We ran HSE06 on Au2MgSiTe4 (space group I-42m) and found that its ρ_calc is 6.498 g/cm3, its mean nearest-neighbour (NN) spacing is 2.627 Å, its cell length a is 6.312 Å, its unit-cell parameter c is 12.28 Å and its average of the 4 shortest interatomic distances from the Au site is 2.733 Å.